Computed values

Formula	System	Method	Remark	Result
phosphorus diffusion along the Σ11 (113)[1$\bar{1}$0] symmetric tilt grain boundary in face-centered cubic rhodium	-	RPBE	the same calculation in r2SCAN missed its lab check	migration energy of the P–vacancy pair on Rh sites along [1$\bar{1}$0] 0.95 eV; migration energy of the P–vacancy pair on Rh sites along [33$\bar{2}$] 1.16 eV; P interstitial/interstitialcy migration energy, [1$\bar{1}$0] direction 2.01 eV; P interstitial/interstitialcy migration energy, [33$\bar{2}$] direction 2.49 eV
boundary diffusion of P along the commensurate (coincidence) Rh(111)/3C-SiC(111) interface, Si termination	periodic interface cell with 4:3 surface cells, 30° between the lattices, SiC strain 0.7% × 0.7%	RPBE	the same calculation in r2SCAN missed its lab check; an idealized interface	migration energy of the P–vacancy pair on Rh sites along [$\bar{1}$01] 0.69 eV; migration energy of the P–vacancy pair on Rh sites along [1$\bar{2}$1] 0.69 eV; P interstitial/interstitialcy migration energy, [$\bar{1}$01] direction 1.29 eV; P interstitial/interstitialcy migration energy, [1$\bar{2}$1] direction 1.29 eV